Calculated properties

Zr3Ni2AuZn3 in P-62m was studied in r²SCAN, where its resistivity times mean free path along worst axis equals 28.2 ×10⁻¹⁶ Ω m².

orthorhombic YOsB4 in Pbam was studied in r²SCAN, where its resistivity times mean free path along worst axis equals 35.8 ×10⁻¹⁶ Ω m².

orthorhombic Y5In2Si2 in Cmce was studied in r²SCAN, where its resistivity times mean free path along worst axis equals 47.4 ×10⁻¹⁶ Ω m².

Zr2RuB6 in Pbam was studied in r²SCAN, where its resistivity times mean free path along worst axis equals 23.0 ×10⁻¹⁶ Ω m².

SrPdAl4 in Cmcm was studied in r²SCAN, where its resistivity times mean free path along worst axis equals 30.1 ×10⁻¹⁶ Ω m².

Within r²SCAN, tetragonal Zr7Zn in P4/mmm is found to have a resistivity times mean free path along worst axis of 17.9 ×10⁻¹⁶ Ω m².

monoclinic Ca4Pd2Ga3 in C2/m was studied in r²SCAN, where its resistivity times mean free path along worst axis equals 30.2 ×10⁻¹⁶ Ω m².

tetragonal CuAl5 in P4/mmm was studied in r²SCAN, where its resistivity times mean free path along worst axis equals 7.78 ×10⁻¹⁶ Ω m².

Within r²SCAN, tetragonal Pd3AgZn12 in P4/mmm is found to have a resistivity times mean free path along worst axis of 9.44 ×10⁻¹⁶ Ω m².

Y3Mg2Rh3Zn in Amm2 was studied in r²SCAN, where its resistivity times mean free path along worst axis equals 22.4 ×10⁻¹⁶ Ω m².

Within r²SCAN, tetragonal Y2Pt4CuAs3 in P-4m2 is found to have a resistivity times mean free path along worst axis of 29.3 ×10⁻¹⁶ Ω m².

Within r²SCAN, Sc5Rh2 in Ibam is found to have a resistivity times mean free path along worst axis of 29.7 ×10⁻¹⁶ Ω m² and a spin polarisation of current of 13 %.